Calculated properties

DFT (LDA) gives CaZn2In (No. 123) (fixed CaAu2In cell) an electronic DOS in a window of about ±0.2 eV centered on the Fermi energy of 0.522 states/eV per atom and a ⟨vF⟩ of 7.582 10⁵ m/s.

DFT-PBEsol predicts that SrPb5Te6 (No. 12) (remark: doubtful) has a static k value of 93.2.

r2SCAN+rVV10 predicts that TiTaS3Se (No. 156) (fixed HfTaS3Se cell) (remark: without LO-TO splitting) has a highest optical phonon frequency at Γ of 354 cm^-1.

hybrid DFT (HSE06) predicts that Ni4SeO3 (No. 121) has an average volume per atom of 11.8 A^3/atom.

PET-OMAD-S (machine-learned potential) predicts that TiNbCuAl3 (No. 160) (remark: without LO-TO splitting) has a highest optical phonon frequency at Γ of 525 cm^-1.

DFT (LDA) gives rhombohedral Bi (R-3m) (remark: without LO-TO splitting) a highest optical phonon frequency at Γ of 98 cm^-1. Experimentally, it has a highest zone-centre phonon of 90 cm⁻¹ (rhombohedral, single crystal, 300 K, Raman scattering).

GFN1-xTB (tight binding) predicts that In5As4Sb (I-4m2) (+2.4% uniaxial strain along [001]) (remark: without LO-TO splitting) has a highest optical phonon frequency at Γ of 234 cm^-1.

DFT-PBEsol predicts that Na2Sn2O5 (No. 12) has a bulk modulus of 46 GPa.

hybrid DFT (HSE06) gives Mg3ZnO4 (P3m1) a computed lowest direct bandgap of 3.850 eV.

HSEsol+SOC predicts that CaCu2Sn2 (C2/m) (on the lattice of SrCu2Sn2) has an electronic DOS in a window of about ±0.2 eV centered on the Fermi energy of 0.291 states/eV per atom.

hybrid DFT (HSE06) gives La6IrO12 (No. 148) (+2.4% uniaxial deformation along [0001]) a total magnetic moment per atom of 0.16 μ_B/atom.

PET-OMat-S (machine-learned potential) predicts that InGaAsSb (No. 31) has an average volume per atom of 29.7 A^3/atom.

DFT-PBEsol predicts that PdMgF6 (No. 148) (fixed PdZnF6 cell) has a computed energy gap of 1.92 eV.

WC gives HgBe3S2Se2 (Pmm2) (+1.6% biaxial strain in the (001) plane) a computed energy gap of 1.45 eV.

hybrid DFT (HSE06) predicts that MgPtP (No. 187) has a computed energy gap of 0.00 eV.

DFT (r2SCAN) gives Ti3Te (No. 194) an average volume per atom of 17.5 A^3/atom.